Q: What does WC give for a neutral v(P) center (next to 3 Al and 1 Ga) in GaAl2P3 (P63mc) (36-atom simulation cell, with respect to the elemental phases) (remark: doubtful: it includes the strain energy of another functional's geometry)?
A: The defect formation enthalpy ΔHf is 3.95 eV.

Task: estimate the DFT (PBEsol) result for a (100)-oriented slab of Fe7Ni3 (around 13 Å thick, {110} surface in the parent cubic setting, substitutional Co on the outermost Fe sites).
Answer: net magnetic moment μ 1.84 μB per atom

Q: What does HSE06 hybrid DFT give for Co substituting for Ga in CaGaAlS4 (C2/c) (1 in 6)?
A: The calculated occupied-unoccupied gap is 1.021 eV, the net spin magnetization integrated over the cell is 4 Bohr magnetons and the maximum local spin moment is 2.627 Bohr magnetons.

Task: estimate the HSE06 hybrid DFT result for AgInSeSO8 (Cm).
Answer: calculated band-gap energy 3.57 eV

Q: What does DFT (PBEsol) give for an Al(Ge) center in SnGe3Te4 (R3m) (1 in every 12 substituted)?
A: The substitutional energy is -0.03 eV.

Q: What does r2SCAN meta-GGA give for a neutral Ga vacancy (site 3 of 3) in Ga3Al5P8 (R3m) (48-atom cell, from the pure elements)?
A: The defect formation enthalpy ΔHf is 5.01 eV.

Task: estimate the DFT-LDA result for the (010) surface of MoCr (Cmmm) (6.4 Å film) (remark: doubtful: it includes the strain energy of another functional's geometry).
Answer: surface energy σ 3.27 J m⁻²

Task: estimate the vdW-DF2 result for a Co(Al) center in WAlO4 (C2/m) (25% Co substitution) (remark: doubtful).
Answer: net spin magnetization integrated over the cell 0.001 Bohr magnetons

Q: What does r2SCAN meta-GGA give for a neutral Ni-on-Ag antisite in Ni2AgAl3 (P3m1) (24-atom cell, from the pure elements)?
A: The defect formation enthalpy ΔHf is -0.14 eV.

Q: What does r2SCAN meta-GGA give for Ca3N (P63/mcm)?
A: The mean density of states in a window of roughly ±0.4 eV centred on EF is 0.482 states/eV per atom.

Q: What does DFT (PBEsol) give for Sr3NbAl2O9 (P-3m1)?
A: The incompressibility is 172 GPa.

Task: estimate the HSE06 hybrid DFT result for CaNiAl (Pbcm).
Answer: mean density of states in a window of roughly ±0.4 eV centred on EF 0.380 states/eV per atom